Calculated properties

When TiCo7 (space group Fm-3m, no. 225) (-0.75% biaxial strain in the (001) plane) is calculated with DFT (r2SCAN) (remark: doubtful), the magnetization M is 1.3 Bohr magnetons per atom.